Co2Si [Pnma], randomly placed Si atoms on Co sites, 12.0 per 100 lattice sites, or 18% of the Co sites, begun with parallel moments; DFT-PBEsol (remark: a cell changed shape, which a film might not allow); typical nearest-neighbor distance d(Si–Si) 2.48 Å; typical nearest-neighbor distance from Si to Co 2.25 Å; typical nearest-neighbor distance d(Co–Co) 2.50 Å
AlRh [Pm-3m, cubic], randomly placed Si atoms on Al sites, 2.8 per 100 lattice sites, or 6% of the Al sites; DFT-PBEsol; typical nearest-neighbor distance d(Si–Si) 4.35 Å; typical nearest-neighbor distance from Si to Al 2.98 Å; typical nearest-neighbor distance from Si to Rh 2.51 Å; typical nearest-neighbor distance d(Al–Al) 2.95 Å; typical nearest-neighbor distance from Al to Rh 2.57 Å; typical nearest-neighbor distance d(Rh–Rh) 2.97 Å